At the r²SCAN level, Ba$_2$MnB$_2$O$_6$ [C2/m, #12] (remark: not the ground state) shows a ΔE$_f$ of -2.81 eV/atom.